Calculated properties

In2GaN3 [P3m1] by DFT-PBEsol -> ρ 6.691 g/cc, mean nearest-neighbour distance 2.046 Å, lattice parameter a 3.411 Å, lattice constant c 8.411 Å, average of the 4 shortest interatomic distances from the N site 2.095 Å